rubidium magnesium chromium fluoride RbMgCrF6 (P312), (11-20) facet, t_film = 7.8 Å
functional: PBEsol+U
largest local spin magnetic moment μ_spin: 2.813 μ_B

Ti6Ir7Al16 intermetallic (Fm-3m), Rh atom occupying an Ir lattice site (RhIr) (site 2 of 2), site fraction 1/7
functional: r2SCAN+rVV10
average DOS within approximately ±0.4 eV of the Fermi level: 0.512 states/eV per atom

TiAu3Zn2 (P4/mmm)
functional: r2SCAN
a-axis length: 3.052 Å
length of lattice vector c: 10.37 Å
theoretical density: 13.23 g/cm3
mean NN distance: 2.750 Å
closest atom–atom distance: 2.735 Å

TaPt2 (Pnma)
functional: r2SCAN
a-axis length: 4.947 Å
b-axis length: 4.515 Å
length of lattice vector c: 8.537 Å
theoretical density: 19.90 g/cm3
mean NN distance: 2.715 Å
closest atom–atom distance: 2.699 Å

palladium niobium sulfide PdNb2S6 (C2/m), Br atom occupying a S lattice site (BrS) (site 2 of 3), site fraction 1/18
functional: mBEEF
average DOS within approximately ±0.4 eV of the Fermi level: 0.163 states/eV per atom

Zn5SSe2Te2 (Cm)
functional: HSE06
theoretical electronic band gap: 1.95 eV

Ba2MgCu2 intermetallic (P4/mbm)
functional: LDA
average DOS within approximately ±0.4 eV of the Fermi level: 0.681 states/eV per atom

BaNiCu2 intermetallic (R-3m), (11-20) facet, t_film = 6.2 Å
functional: vdW-DF3-opt1
remark: doubtful: it includes the strain energy of another functional's geometry
E_surf: 1.10 J/m^2

NiAu3As8 (R-3), Pd substituting for Au, 16.7% Pd
functional: HSE06
average DOS within approximately ±0.4 eV of the Fermi level: 0.339 states/eV per atom

Ti3Sn intermetallic (Pm-3m), Ta atom occupying a Sn lattice site (TaSn), site fraction 1/8
functional: r2SCAN+rVV10
energy of substitution: 1.35 eV

magnesium bismuth fluoride MgBi2F12 (P-1), freestanding sheet, 1 layer thick
functional: HSE12s
theoretical electronic band gap: 5.52 eV

La2Rh2In3 (C2/m), (100) surface, 9.4 Å film
functional: N12
average DOS within approximately ±0.2 eV of the Fermi level: 0.802 states/eV per atom